We ran optB88-vdW//rev-vdW-DF2 on the reaction Ti(N(CH3)2)3Cp(g) + 2 SiH3Cl(g) → TiSi2(s) + CpH(g) + 3 CH3NCH2(g) + 3 H2(g) + 2 HCl(g) (remark: this method missed its lab check, putting depositions too far uphill) and found that its reaction energy (electronic) is 5.96 eV, its ΔrG at 200 °C, pi = 1 bar for every gas is 1.49 eV, its ΔrG at 300 °C, pi = 1 bar for every gas is 0.68 eV and its ΔrG at 400 °C, pi = 1 bar for every gas is -0.14 eV.